DFT results

alpha′-InAg3 in #221, (001) plane strained biaxially by -1%
functional: PBEsol+D3(BJ)
average vF: 12.32 10⁵ m/s

L12 AgAu3 in #221
functional: DFT (PBE)
average vF: 9.577 10⁵ m/s